Computed values

Within EAM (force field), the Ag-Au-Pd compound Ag4Au5Pd (P2/m) (remark: without LO-TO splitting) is found to have a highest Γ-point phonon frequency of 167 1/cm.
Within HSE06+D3, Kr (Fm-3m) (at 4 GPa) is found to have a lattice parameter a of 5.116 angstrom, a crystal density of 4.156 g/cm3, an average nearest-neighbor distance of 3.618 angstrom, a shortest Kr–X distance (X in the first shell) of 3.618 angstrom, a longest Kr bond length in the first coordination shell of 3.618 angstrom and a volume change of -38.61 %. In the lab, Kr (fcc, Fm-3m) at ambient pressure shows a = 5.81 Å (below -157.39 C) and a density of 3.093 g/cm³ (0 K).